Computed values

crystal; space group; case; functional; result
W2N3; P63/mmc; -; LDA (VWN); N(E) within ~0.4 eV of E_F 0.406 states/eV per atom
(11-20) Zn5S2SeTe2 surface; R3m, rhombohedral; film 8.1 angstroms in thickness; GGA-PBEsol; surface energy 0.27 J/m2
ZrNbCo4; F-43m, cubic; neutral vacant Co site, 24-atom host supercell, chemical potentials taken from the elemental phases; PET-OMat-S (machine-learned potential); E_f 1.95 eV
BaZnGe; -; thin (11-20)-oriented layer, roughly 9 Å in thickness, outermost Ba sites occupied by Ca; r2SCAN meta-GGA; ionization energy 3.96 eV